DFT results

MgTiS2Cl2 in P-3m1 by r2SCAN+rVV10 => net magnetic moment 0.00 μB/atom
CdBiO2I in I4mm, tetragonal by r²SCAN => net magnetic moment 0.00 μB/atom
Ru3Th7 in P6_3mc, hexagonal by r²SCAN => net magnetic moment 0.00 μB/atom
MnTiGe in P-62m, hexagonal by r²SCAN => net magnetic moment 0.86 μB/atom
ordered K0.5Na0.5TaO3 in R-3, rhombohedral by r²SCAN => net magnetic moment 0.00 μB/atom
FeMnGe in P4/nmm, tetragonal by PBE => net magnetic moment 1.63 μB/atom
chromium trisulfide (CrS3) in Pnnm, orthorhombic by r²SCAN => net magnetic moment 0.00 μB/atom
ReCoF6 in R-3, rhombohedral by r2SCAN+U => net magnetic moment 0.00 μB/atom